DFT results

r²SCAN+rVV10 with HSE06 band edges run on R-3m MoB2(10-11) on P3121 Te(10-10) (remark: this method failed a lab check: a barrier's change between two metals on one substrate) finished: Ec − EF at the interface = 0.278 eV, EF − Ev at the interface = 0.134 eV
r²SCAN+rVV10 run on two-layer In₂Te₅ (bulk space group 15) (remark: this method failed a lab check: work of separation) finished: work of separation W_sep = 0.285 J/m²
r²SCAN+rVV10 run on Ta₃AlC₂(0001) (P6₃/mmc)/BeAl₂O₄(100) (Pnma) interface finished: shortest distance across the interface = 2.36 Å, interface dipole potential step ΔV = 1.65 eV
a dielectric-dependent hybrid + spin-orbit coupling run on β-In0.25Ga1.75O3/β-Al0.25Ga1.75O3 on β-Al0.25Ga1.75O3(−201) (remark: this method failed a lab check: barrier for holes) finished: VBO (β-In₀.₂₅Ga₁.₇₅O₃ − β-Al₀.₂₅Ga₁.₇₅O₃) = 0.160 eV
r²SCAN+rVV10 run on Hf(101̄1) (P6₃/mmc)/Ag₂GeS₃(010) (Cmc2₁) interface finished: shortest distance across the interface = 2.43 Å, interface dipole potential step ΔV = -1.06 eV
HSE06 + spin-orbit coupling run on junction between GaAs and InP, (001) orientation, at the in-plane lattice constant of In₀.₇₅Ga₀.₂₅P finished: CBO (InP − GaAs) = -0.0161 eV, VBO (GaAs − InP) = 0.435 eV, theoretical Eg(GaAs) = 0.992 eV, theoretical Eg(InP) = 1.41 eV [experimental value: the interface of InP with GaAs: conduction band offset 0.43 eV (in size)]
r²SCAN+rVV10 with HSE06 band edges run on film of SiO₂(101) (P4₁2₁2) on MoS₂(0001) (P6₃/mmc) finished: VBO (SiO₂ − MoS₂) = -3.77 eV, CBO (SiO₂ − MoS₂) = 2.34 eV
r²SCAN+rVV10 run on V₃Sb(111) (Pm3̄n)/Sn(101) (I4₁/amd) interface finished: W_sep = 2.84 J/m², shortest distance across the interface = 2.66 Å, contact potential difference = -0.176 eV
r²SCAN+rVV10 run on Pm-3m TbMg(110) on F-43m CdSe(110) finished: shortest distance across the interface = 2.69 Å, interface dipole potential step ΔV = -0.656 eV
r²SCAN+rVV10 run on HfGeO₄(103) (I4₁/a)/CaCd₂Sb₂(101̄1) (P3̄m1) interface finished: W_sep = 1.67 J/m², shortest distance across the interface = 2.18 Å, interface dipole potential step ΔV = 1.89 eV
r²SCAN+rVV10 run on Fm-3m Ir2P(100) on Pmmn CuTe(001) finished: W_sep = 2.31 J/m², shortest distance across the interface = 2.55 Å, contact potential difference = 0.365 eV
r²SCAN+rVV10 run on ScAuSn(110) (F4̄3m)/ZnSe(110) (F4̄3m) interface finished: W_sep = 1.14 J/m², shortest distance across the interface = 2.48 Å, interface dipole potential step ΔV = -0.209 eV
r²SCAN+rVV10 with HSE06 band edges run on Pt₂B(0001) (P6₃/mmc)/ZnSe(111)A (F4̄3m) stack (remark: this method failed a lab check: a barrier's change between two metals on one substrate) finished: Ec − EF at the interface = 1.55 eV, EF − Ev at the interface = 0.794 eV
HSE06 + spin-orbit coupling run on junction between Ge and Si, (001) orientation, at the in-plane lattice constant of Si₀.₉₀₆₂₅Ge₀.₀₉₃₇₅ finished: CBO (Si − Ge) = -0.450 eV, VBO (Ge − Si) = 1.01 eV, theoretical Eg(Ge) = 0.504 eV, theoretical Eg(Si) = 1.07 eV [experimental value: the interface of Ge with Si (amorphous): conduction band offset 0.5 eV (Si's edge is the higher, film, a-Si/a-Ge, from optical gaps and measured zero valence offset); the interface of Si with Ge: valence band offset 0.81 eV (Ge's edge is the higher, (001) face, pseudomorphic, Ge strained to cubic Si, in situ XPS)]
r²SCAN+rVV10 run on BaI₂(001) (Pnma)/GaS(0001) (P6₃/mmc) interface finished: W_sep = 0.198 J/m², shortest distance across the interface = 3.55 Å, interface dipole potential step ΔV = 0.267 eV
r²SCAN+rVV10 run on TiSi₂(021) (Cmcm)/Dy₂O₃(110) (Ia3̄) interface finished: shortest distance across the interface = 1.73 Å, interface dipole potential step ΔV = 2.89 eV
r2SCAN run on Ca₃Hg₂ (2 1 0) (#127) finished: WF = 2.9 eV
r²SCAN+rVV10 with HSE06 band edges run on film of As₂S₃(010) (P2₁/c) on CuInSe₂(110) (I4̄2d) finished: VBO (As₂S₃ − CuInSe₂) = -1.21 eV, CBO (As₂S₃ − CuInSe₂) = 0.754 eV
the RPA on two polymorphs (on r²SCAN's orbitals) run on Ca₃WO₆ (#14) finished: energy above the other polymorph in the random phase approximation = 4 meV atom⁻¹
r²SCAN+rVV10 run on P4/mbm Nb3Si2(100) on P-6m2 WC(11-20) finished: W_sep = 4.37 J/m², shortest distance across the interface = 2.02 Å, contact potential difference = -1.38 eV
r²SCAN+rVV10 run on KCl(100) (Fm3̄m)/BaSnO₃(110) (Pm3̄m) interface, fit 2 finished: W_sep = 0.424 J/m², shortest distance across the interface = 2.53 Å, interface dipole potential step ΔV = -0.837 eV
r²SCAN+rVV10 run on Pmn21 WTe2(001) on Pnnm FeAs2(101) finished: shortest distance across the interface = 2.56 Å, interface dipole potential step ΔV = -0.0314 eV
r²SCAN+rVV10 with HSE06 band edges run on film of BaSiO₃(001) (P2₁2₁2₁) on CaMg₂Bi₂(0001) (P3̄m1), fit 2 finished: VBO (BaSiO₃ − CaMg₂Bi₂) = -5.06 eV, CBO (BaSiO₃ − CaMg₂Bi₂) = 0.829 eV
r²SCAN+rVV10 run on Ti₂AlN(0001) (P6₃/mmc)/AgGaS₂(103) (I4̄2d) interface finished: shortest distance across the interface = 2.39 Å, interface dipole potential step ΔV = -0.614 eV